{"formula": "TiCu4Se4", "sg": "No. 121", "xc": "r2SCAN", "remark": "signs depend on the cell's orientation", "Pockels coefficient (r63) [pm/V]": 4.15, "Pockels coefficient (r41) [pm/V]": 3.71}
{"formula": "BaZnBO3F", "sg": "No. 174", "xc": "r2SCAN", "remark": "signs depend on the cell's orientation", "Pockels coefficient (r11) [pm/V]": -1.68, "Pockels coefficient (r22) [pm/V]": -1.04}
{"formula": "Ca4YO10B3", "sg": "No. 8", "xc": "r2SCAN", "remark": "signs depend on the cell's orientation", "Pockels coefficient (r53) [pm/V]": 0.83, "Pockels coefficient (r13) [pm/V]": 0.73, "Pockels coefficient (r23) [pm/V]": -0.65, "Pockels coefficient (r51) [pm/V]": 0.42}
{"formula": "ordered SnSe0.5S0.5", "sg": "No. 31", "xc": "r²SCAN and r²SCAN+rVV10", "remark": "signs depend on the cell's orientation", "Pockels coefficient (r33) [pm/V]": -3.75, "Pockels coefficient (r51) [pm/V]": -2.36, "Pockels coefficient (r13) [pm/V]": -2.20, "Pockels coefficient (r23) [pm/V]": 0.76, "Pockels coefficient (r42) [pm/V]": -0.76}
{"formula": "GaPSe2S2", "sg": "P1", "xc": "r²SCAN and r²SCAN+rVV10", "remark": "signs depend on the cell's orientation", "Pockels coefficient (r32) [pm/V]": 0.74, "Pockels coefficient (r21) [pm/V]": 0.56, "Pockels coefficient (r43) [pm/V]": 0.39, "Pockels coefficient (r33) [pm/V]": 0.32, "Pockels coefficient (r22) [pm/V]": -0.20, "Pockels coefficient (r62) [pm/V]": -0.14}
{"formula": "MoS2", "sg": "No. 187", "xc": "r²SCAN and r²SCAN+rVV10", "remark": "signs depend on the cell's orientation", "Pockels coefficient (r22) [pm/V]": -0.03}
{"formula": "RbGeIO6", "sg": "No. 149", "xc": "r2SCAN", "remark": "signs depend on the cell's orientation", "Pockels coefficient (r22) [pm/V]": 0.54, "Pockels coefficient (r41) [pm/V]": 0.07}
{"formula": "RbCdN3O6", "sg": "No. 146", "xc": "r2SCAN", "remark": "signs depend on the cell's orientation", "Pockels coefficient (r33) [pm/V]": 3.50, "Pockels coefficient (r13) [pm/V]": 1.39, "Pockels coefficient (r51) [pm/V]": 1.13, "Pockels coefficient (r41) [pm/V]": -1.07, "Pockels coefficient (r11) [pm/V]": -0.16, "Pockels coefficient (r22) [pm/V]": 0.11}
{"formula": "Y2P4O13", "sg": "No. 20", "xc": "r2SCAN", "remark": "signs depend on the cell's orientation", "Pockels coefficient (r63) [pm/V]": 0.05, "Pockels coefficient (r41) [pm/V]": -0.01, "Pockels coefficient (r52) [pm/V]": 0.00}
{"formula": "Ca2VO7As", "sg": "No. 8", "xc": "r2SCAN", "remark": "signs depend on the cell's orientation", "Pockels coefficient (r11) [pm/V]": -4.10, "Pockels coefficient (r13) [pm/V]": 1.72, "Pockels coefficient (r51) [pm/V]": 1.19, "Pockels coefficient (r62) [pm/V]": 0.66, "Pockels coefficient (r42) [pm/V]": 0.52, "Pockels coefficient (r23) [pm/V]": 0.43}
{"formula": "NO3Br", "sg": "P212121", "xc": "r²SCAN and r²SCAN+rVV10", "remark": "signs depend on the cell's orientation", "Pockels coefficient (r41) [pm/V]": -0.30, "Pockels coefficient (r52) [pm/V]": -0.25, "Pockels coefficient (r63) [pm/V]": 0.20}
{"formula": "Zn3TeS2", "sg": "No. 9", "xc": "r2SCAN", "remark": "signs depend on the cell's orientation", "Pockels coefficient (r23) [pm/V]": -1.25, "Pockels coefficient (r13) [pm/V]": -1.20, "Pockels coefficient (r31) [pm/V]": 0.05, "Pockels coefficient (r53) [pm/V]": 0.01}